Computed values

Formula  Space group  Functional  Calculated density [g/cm^3]  Nearest-neighbor distance averaged over all atoms [Å]  a-axis lattice constant [Å]  Length of lattice vector b [Å]  Length of lattice vector c [Å]  In–neighbour distance averaged over the 4 closest atoms [Å]
In3AlN4  Pmc21  PBE  6.134  2.041  3.438  12.03  5.597  2.172